Simulation summary

Compound	Space group	System	Functional	Remark	Result
BaRh2B2(101) surface	I4/mmm, tetragonal	3.7 Å film	rev-vdW-DF2	doubtful: it includes the strain energy of another functional's geometry	surface energy σ 1.6 J/m^2
Ti5Te8	C2/m, monoclinic	neutral vacancy on the Ti sublattice (8-fold site), 26-atom cell, Te-rich	DFT-r2SCAN	-	E_f -1.0 eV
Ga3AlN2As2(010) surface	Cm, monoclinic	8.9 Å film	DFT-PBEsol	-	E_vac − E_CBM 4.4 eV
CsBe2I5	C2, monoclinic	substitutional Br impurity at the I site (site 1 of 3), 1 in 20	r2SCAN+D3(BJ)-ATM	doubtful: it includes the strain energy of another functional's geometry	substitution energy -0.6 eV